DFT results

PBEsol run on TiRuRhGe (space group F-43m) (remark: doubtful: the cell is unstable against strain in DFT) finished: C11 = 138.9 GPa, C12 = 278.5 GPa, C44 = 83.74 GPa
PET-OMAD-S (machine-learned potential) run on Au2PdSn (space group R3m) finished: C11 = 120.5 GPa, C12 = 136.7 GPa, C13 = 94.49 GPa, C33 = 121.2 GPa, C44 = -4.58 GPa
PBEsol run on MgHg4O5 (space group I-4) (remark: doubtful: the cell is unstable against strain in DFT) finished: C11 = 102.0 GPa, C12 = 94.64 GPa, C13 = 96.82 GPa, C33 = 108.3 GPa, C44 = -12.29 GPa
PBEsol run on PtIrAl2 (space group Fm-3m) (remark: doubtful: the cell is unstable against strain in DFT) finished: C11 = 148.1 GPa, C12 = 258.5 GPa, C44 = 109.6 GPa